Simulation summary

formula & symmetry & functional & remark & result \\
\hline
ordered W0.5Mo0.5Se1.5S0.5 & P-6m2 & r²SCAN+rVV10 & - & shear modulus G 37.7 GPa; Young's modulus E 91.4 GPa; Poisson's ratio 0.21; mass per unit volume 7.60 g/cc; modulus of hydrostatic compression 39.3 GPa; universal anisotropy index (5G_V/G_R + K_V/K_R − 6) 4.7 \\
Y2Au3Ga & Pmm2 & r2SCAN meta-GGA & - & stiffness coefficient c44 35.0 GPa; stiffness coefficient c55 23.5 GPa; stiffness coefficient c66 31.7 GPa \\
Mg2Rh3In & P4/mmm & r2SCAN meta-GGA & metallic, and in good metals electrons carry most of the heat & Wiedemann–Franz estimate of κ_e at T = 300 K 160 W/m·K; bulk-to-shear modulus ratio 1.91; longitudinal elastic wave velocity (v_l) 5.31 km s⁻¹; shear-wave speed c_s 2.95 km s⁻¹; average elastic wave velocity v_m 3.28 km s⁻¹; T_D 393 K; minimum lattice thermal conductivity 1.0 W/m·K \\
Sc3HfRu4 & R-3m & r2SCAN meta-GGA & - & Bader partial charge averaged over Sc sites 1.50 e; Bader partial charge averaged over Hf sites 1.47 e; Bader partial charge averaged over Ru sites -1.49 e \\
Pb2TiO(SeO3)2ClF & P21 & r2SCAN meta-GGA & - & enthalpy of formation -1.73 eV atom⁻¹ \\
TiNb3N4 & Pm-3m & r2SCAN meta-GGA & - & CIELAB lightness L* 96; colour parameter a* -2; CIE b* 7; metric chroma C*_ab 7 \\
ZnH4C4O4 & C2 & r2SCAN meta-GGA & - & stiffness coefficient c46 1.1 GPa \\
Nb2V4W3 & P-3m1 & r2SCAN meta-GGA & - & DOS at the Fermi level 1.16 per eV per atom \\
Sc4CoCu2Ga & R-3m & r2SCAN meta-GGA & - & cobalt site moment 1.30 Bohr magnetons; copper site moment -0.03 Bohr magnetons \\
Pt5AgGe & P4/mmm & r2SCAN meta-GGA & - & volume per atom 16.1 Å³/atom \\
CaMg5Pt2 & Immm & r2SCAN meta-GGA & - & reflectance at 450 nm 65 %; reflectance at 550 nm 69 %; reflectance at 633 nm 74 %; reflectance at 650 nm 74 % \\
YAgSnS4 & Imma & r²SCAN shifted to the HSE06 gap & - & n(0) 2.67; high-frequency dielectric constant 7.11; refractive index n (λ = 589 nm) 2.78; long-wavelength birefringence 0.073; Δn at 589 nm 0.060; direct absorption onset at α = 1 μm⁻¹ 1.12 eV \\